According to r2SCAN+D3(BJ), Zr₂TiSSe₅ (Cm, No. 8) (under an applied pressure of 0.5 GPa) (remark: without LO-TO splitting) has a highest zone-center phonon of 319 cm-1.
According to GGA-PBEsol, LaTe₂ (C2/m, No. 12) (uniaxial strain ε = +0.75% along [100]) (remark: doubtful) has a static dielectric constant of 26.6.
At the r2SCAN meta-GGA level, ordered Si₀.₇₅Ge₀.₂₅O₂ (Cc, No. 9) shows a static dielectric constant of 5.5.
At the r2SCAN+D3(BJ) level, HfTe₂ (P6₃mc, No. 186) (under an applied pressure of 1.5 GPa) shows a volume of 29.8 Å³/atom.
At the DFT-LDA level, Sc₂Se₃ (R3̄c, No. 167) shows a lowest optical phonon at the zone centre (negative if imaginary) of 72.64 cm⁻¹.
According to DD-RSH-CAM, BeTe (P4₂/mnm, No. 136) has a calculated smallest direct gap of 3.155 eV. Experimentally, BeTe (zinc blende, F-43m) has a smallest direct gap of 4.1 eV (300 K, optical reflection).
According to PET-OMat-S (machine-learned potential), Ta2V2WFe (P4mm) has a formation energy of -0.07 eV/atom.
According to HISS, LaRu₂GeAs (I4mm, No. 107) (remark: without LO-TO splitting) has a highest zone-center phonon of 294 cm-1.
At the HISS level, Cd₂HgBe₂S₅ (R3m, No. 160) shows an electron effective mass of 0.25 m_e.
According to HSE06 hybrid DFT, YPdSn (P6̄2m, No. 189) has a density of states within about 0.2 eV of the Fermi level of 0.288 states/eV per atom.
According to PET-MAD-S 1.6 (machine-learned potential), Sr3Sc2O5S (P4/mmm) (+1.5% biaxial strain in the (001) plane) has an energy relative to the unstrained cell of 5.133 meV/atom and a mean in-plane stress, positive in tension of 3.364 GPa.
According to GGA-PBEsol, PdCd₃ (Fmmm, No. 69) has a density of states within about 0.4 eV of the Fermi level of 0.292 states/eV per atom and a highest zone-centre vibration of the computed cell of 176.0 cm⁻¹.
At the optB88-vdW level, W6PbGe2P3 (Cmm2) (remark: doubtful: it includes the strain energy of another functional's geometry) shows a formation energy of 0.15 eV/atom.
According to PBEsol+D3(BJ), BeZnI₂Br₂ (C2, No. 5) has a calculated band gap of 3.52 eV.
At the AM05 level, BaPtSO₆ (P312, No. 149) shows a hole mass (harmonic mean over directions) of 3.253 m_e.
According to r2SCAN+D3(BJ), CdAlCl₄ (P1̄, No. 2) has a formation energy of -1.57 eV/atom.